Computed values

GGA-PBE gives BaCa2Mg3Si3 [P4/nmm] a ρ of 2.75 g/cm³, a decomposition energy ΔE_d (compound minus competing phases) of 26 meV/atom, a cohesive energy per atom of 3.06 eV atom⁻¹ and an electronic density of states at the Fermi level N(E_F) of 0.08 per eV per atom.
r2SCAN+rVV10 gives IrB2 [I4/mmm] a ρ of 12.69 g/cm³, a cohesive energy per atom of 6.76 eV atom⁻¹ and an electronic density of states at the Fermi level N(E_F) of 0.33 per eV per atom.